1. HoFeO3 in Pnma, (121) surface, ending in O over 2 O, O and O: r2SCAN+U surface energy 1.39 J/m2
2. orthorhombic Au2Y7Te2 in Imm2: DFT-r2SCAN DOS(EF) (with SOC) 0.66 per eV per atom
3. monoclinic IrSr3O6 in P21/c, (1 0 -1) facet, O-terminated, with O and O beneath: DFT-r2SCAN local magnetic moment of the topmost Ir atoms 1.02 Bohr magnetons
4. tetragonal InNi5P in P4/mmm, (1 0 1) facet, terminated by half a plane of Ni, with Ni and Ni beneath: DFT-r2SCAN surface energy 1.91 J/m2
5. T′-PdLa2O4 in I4/mmm, (1 0 1) facet, PdO-terminated, with O beneath: DFT-r2SCAN workfunction 5.10 eV
6. orthorhombic PbC2O4·2H2O in Pnma, (1 0 0) facet, terminated by 2 O, with 2 H beneath, from the bulk band edges: r2SCAN+rVV10 electron affinity χ 2.70 eV
7. tetragonal Li3NaSiO4 in I41/a, F_O defect, 16f site at (0.05, 0.42, 0.7): r2SCAN with HSE06 band edges (-1/+1) defect level above the top of the valence band 5.14 eV, (-1/+1) defect level below the bottom of the conduction band 1.33 eV
8. orthorhombic Ti3O3N2 in Cmcm, V_Ti defect, Wyckoff position 4c at (0, 0.2, 0.25): r2SCAN with HSE06 band edges (remark: further charges may be stable) (0/+2) defect level above the top of the valence band 1.70 eV, (0/+2) defect level below the bottom of the conduction band 1.04 eV, (-4/0) defect level above the top of the valence band 1.71 eV, (-4/0) defect level below the bottom of the conduction band 1.03 eV